DFT results

## atomic Mo adsorbed on Si-terminated Mo5Si3(110)
r2SCAN+rVV10//rev-vdW-DF2 results
remark: the same calculation in rev-vdW-DF2 missed its lab check
formation energy relative to Mo(s): 1.60 eV

## ring-closed C(CH$_{2}$CH$_{3}$)CH$_{2}$CH$_{2}$CH$_{2}$CH$_{2}$ adsorbed on the aluminum-terminated (100) face of RuAl
rev-vdW-DF2 results
remark: this method missed its lab check
E$_{f}$ (vs. CH$_{4}$(g), H$_{2}$(g)): 4.51 eV

## peroxide defect formed by hole self-trapping (charge state +2) in low-density a-InGaZnO$_{4}$ (4.75 g/cm³), on atoms within a few Å of an O site at the top of the valence band, originally bonded to Zn at 1.92 Å, Zn at 1.94 Å, In at 2.12 Å, Fermi level at the conduction band minimum, against the perfect film
HSE06 hybrid DFT results
remark: a learned potential made the glass; not checked against measurements, and a related check on crystals missed; one site in one model; includes a lasting rearrangement of the glass
formation energy of the defect in the +2 charge state: 3.58 eV

## RhCl(PF₃) adsorbed on CO-precovered Rh(111) with 4.0 CO per nm², slab cell with a surface area of 1.01 nm²
optB88-vdW//rev-vdW-DF2 results
remark: the same calculation in rev-vdW-DF2 missed its lab check on clean surfaces
ΔE$_{f}$ (vs. Rh(s), HCl(g), HF(g), PH$_{3}$(g), H$_{2}$(g)): -3.33 eV
shift in adsorption energy vs. the clean surface (positive if weaker): 0.11 eV

## Ta(N(CH3)2)2(NH2) adsorbed on N-terminated ε-TaN(10-11)
r2SCAN+rVV10//rev-vdW-DF2 results
remark: the same calculation in rev-vdW-DF2 missed its lab check
reaction energy to form it from solid tantalum and gaseous CH$_{4}$, NH$_{3}$ and H$_{2}$: -0.10 eV

## cyclo[CH2CH2CH2CH2CH] adsorbed on Al-terminated γ-TiAl(110)
r2SCAN+rVV10//rev-vdW-DF2 results
remark: the same calculation in rev-vdW-DF2 missed its lab check; the slab's lower magnetic state isn't used
E$_{f}$ (vs. CH$_{4}$(g), H$_{2}$(g)): 4.41 eV

## CHC on O-precovered Mo(110) (10.7 O/nm²), 1.12 nm² cell
RPBE//rev-vdW-DF2 results
remark: the same calculation in rev-vdW-DF2 missed its lab check on clean surfaces; the layer has a lower arrangement that the search missed
E$_{f}$ (vs. CH$_{4}$(g), H$_{2}$(g)): 2.86 eV
shift in adsorption energy vs. the clean surface (positive if weaker): 1.14 eV

## ring-closed CH(Si)CHCHCHCH adsorbed on the silicon-terminated (111) face of NiSi$_{2}$
rev-vdW-DF2 results
remark: this method missed its lab check
energy of formation from SiH$_{4}$(g), CH$_{4}$(g) and H$_{2}$(g): 5.23 eV

## Ru(CO)/Ru(10$\bar{1}$1)
RPBE//rev-vdW-DF2 results
remark: the same calculation in rev-vdW-DF2 missed its lab check
reaction energy to form it from solid ruthenium and gaseous CH$_{4}$, H$_{2}$O and H$_{2}$: 1.87 eV

## CCHN adsorbed on the Al/Ni termination of NiAl(110)
r2SCAN+rVV10//rev-vdW-DF2 results
remark: the same calculation in rev-vdW-DF2 missed its lab check
energy of formation from CH$_{4}$(g), NH$_{3}$(g) and H$_{2}$(g): 3.94 eV

## single N-for-O substitution in an amorphous oxide with cation composition In:Ga:Zn = 3:1:1, at an O site originally bonded to Ga at 1.83 Å, In at 2.07 Å, In at 2.20 Å, Fermi level at the conduction band minimum, against ½N2 and ½O2
HISS results
remark: a learned potential made the glass; not checked against measurements, and a related check on crystals missed; one site in one model
formation energy of the defect in the +1 charge state: 5.79 eV
formation energy of the defect in the -1 charge state: 4.12 eV

## SiHN(CH3)2 adsorbed on Sc/Si-terminated ScSi(010) (axes c < a < b)
r2SCAN+rVV10//rev-vdW-DF2 results
remark: the same calculation in rev-vdW-DF2 missed its lab check; the program warned about an electronic state
E$_{f}$ (vs. CH$_{4}$(g), NH$_{3}$(g), SiH$_{4}$(g), H$_{2}$(g)): 0.54 eV